Compound; Case; Theory; Remark; Result
the reaction SiH3N(CH3)2* → SiH2N(CH3)2* + H* on Si-terminated NbSi2(10-12) precovered with 13.7 Si per nm²; 1.53 nm² cell; harmonic transition-state theory on r2SCAN+rVV10//rev-vdW-DF2; "the same calculation in rev-vdW-DF2 missed its lab check on clean surfaces' barriers; the layer has a lower arrangement that the search missed; the barrier may be too high, as the path starts above the reactants' lowest state; may be too fast, as any rise to the separated fragments isn't counted"; log10 of the reaction probability per collision from the gas (300 °C) -4.1
the reaction HCOOH* → COOH* + H* on Ru(0001) precovered with 2.9 PF3 per nm²; 1.02 nm² cell; harmonic transition-state theory on optB88-vdW//rev-vdW-DF2; "the same calculation in rev-vdW-DF2 missed its lab check on clean surfaces' barriers; any barrier to entering the layer is left out"; log10 of the reaction probability per collision from the gas (300 °C, if the layer doesn't block it) 0.0
the reaction IrCl(CO)3* → IrCl(CO)2* + CO* on Al/Ir-terminated IrAl(110) precovered with 7.8 H per nm²; 1.02 nm² cell; harmonic transition-state theory on RPBE//rev-vdW-DF2; "the layer rearranges into a higher form than its reference, and a lower one may exist; may be too fast, as any rise to the separated fragments isn't counted; further bonds break past the saddle"; log10 of the reaction probability per collision from the gas (300 °C, if the layer doesn't block it) 0.0
dissociation of adsorbed SiHCl3 into SiHCl2* and Cl* on Si-terminated WSi2(112) (tetragonal phase) bearing 4.8 CH3 per nm²; 1.24 nm² cell; harmonic transition-state theory on RPBE//rev-vdW-DF2; "the barrier may be too high, as the path starts above the reactants' lowest state; the layer rearranges into a higher form than its reference, and a lower one may exist"; log10 of the reaction probability per collision from the gas (300 °C, if the layer doesn't block it) -29.2
dissociation of adsorbed CH3OH to adsorbed CH2OH and H on Mo(321) with 1.8 preadsorbed acetylacetonate ligands per nm²; 1.67 nm² cell, acac: acetylacetonate; harmonic transition-state theory on RPBE//rev-vdW-DF2; "the layer has a lower arrangement that the search missed; any barrier to entering the layer is left out"; log10 of the reaction probability per collision from the gas (300 °C, if the layer doesn't block it) -7.5
dissociation of MoO2Br2* into MoOBr2* and O* on the Si-terminated (112) surface of tetragonal MoSi2 precovered with 12.1 O atoms/nm²; 1.24 nm² cell; harmonic transition-state theory on RPBE//rev-vdW-DF2; "the layer has a lower arrangement that the search missed; the surface itself rearranges; may include a further rebuilding of the surface; any barrier to entering the layer is left out; only an estimate, as no saddle converged; may be too fast, as any rise to the separated fragments isn't counted"; log10 of the reaction probability per collision from the gas (300 °C, if the layer doesn't block it) -14.4
reaction Co(Me-amd)2* → Co(CH3NC(CH2)NCH3)(Me-amd)* + H* on Si-terminated CoSi2(111) precovered with 5.4 CH3 per nm²; 1.49 nm² cell, Me-amd: N,N'-dimethylacetamidinate; harmonic transition-state theory on RPBE//rev-vdW-DF2; "the surface itself rearranges; may be too fast, as any rise to the separated fragments isn't counted"; log10 of the reaction probability per collision from the gas (300 °C, if the layer doesn't block it) -34.8
reaction chd* → cyclo[CH2CHCHCHCHCH]* + H* on Ir(111) precovered with 1.9 (MeCp) per nm²; 1.61 nm² cell, chd: 1,3-cyclohexadiene; harmonic transition-state theory on RPBE//rev-vdW-DF2; "any barrier to entering the layer is left out; may be too fast, as any rise to the separated fragments isn't counted"; log10 of the reaction probability per collision from the gas (300 °C, if the layer doesn't block it) -11.3
decomposition of Si3H8* to SiH3SiH2SiH2* + H* over silicon-terminated Mo3Si(110) with preadsorbed fluorine (14.8 atoms/nm²); 1.35 nm² cell; harmonic transition-state theory on optB88-vdW//rev-vdW-DF2; "the same calculation in rev-vdW-DF2 missed its lab check on clean surfaces' barriers; the layer has a lower arrangement that the search missed; the surface itself rearranges; counts from the reactant's rearranged layer; the top may be too high, as its layer is in a higher form than the reactant's; may include a further rebuilding of the surface; any barrier to entering the layer is left out"; log10 of the reaction probability per collision from the gas (300 °C, if the layer doesn't block it) -7.2
dissociation of adsorbed Al(CH₃CH(CH₂)CH₃)2(EtCp) into Al(CH₃CH(CH₂)CH₃)(EtCp) and CH₃CH(CH₂)CH₃, both adsorbed, on Al-terminated Ni₂Al₃(101̄1); -; harmonic transition-state theory on rev-vdW-DF2; "this method missed its lab check on barriers; the barrier may be too low, as DFT didn't follow the whole path"; log10 of the reaction probability per collision from the gas (300 °C) 0.0
the reaction Al(CH3)2Cl* → Al(CH3)2* + Cl* on Al/Ni-terminated NiAl(110) precovered with 7.5 Cl per nm²; 0.94 nm² cell; harmonic transition-state theory on RPBE//rev-vdW-DF2; "no saddle was found on the path; may be too fast, as any rise to the separated fragments isn't counted"; log10 of the reaction probability per collision from the gas (300 °C, if the layer doesn't block it) -26.8
reaction Ti(CH3CH(CH3)O)4* → Ti(CH3CH(CH3)O)3(CH3C(CH3)O)* + H* on Si-terminated C54-TiSi2(111) precovered with 7.7 Cl per nm²; 1.82 nm² cell; harmonic transition-state theory on RPBE//rev-vdW-DF2; "the surface itself rearranges; the layer rearranges into a higher form than its reference, and a lower one may exist; may include a further rebuilding of the surface; any barrier to entering the layer is left out; may be too fast, as any rise to the separated fragments isn't counted"; log10 of the reaction probability per collision from the gas (300 °C, if the layer doesn't block it) -37.1